At the ωB97M-V/SMD//B3LYP-D4 with no outer waters level, aqueous [WO(C6H4O2)2(OH)]⁻ (distorted octahedral, singlet, ligand bound by 4 phenolic O; ligand, in any protonation state: catecholate) shows a lowest Wiberg bond order from W to the ligand's phenolic O of 0.47, a highest Wiberg bond order from W to the ligand's phenolic O of 0.74, a Wiberg bond order between W and the oxo ligand of 1.71 and a Wiberg bond index (WBI) between W and the hydroxo ligand of 0.84.